- titanium nitride (TiN): PBEsol DOS within ~0.2 eV of EF 0.401 states/eV per atom, mean Fermi velocity ⟨vF⟩ 7.377 10⁵ m/s